Simulation summary

r²SCAN+rVV10 predicts that WO2F2 (Fmm2, #42) has a density of 6.79 g/cm³, an energy above competing phases of -40 meV/atom and a cohesive energy of 5.79 eV/atom.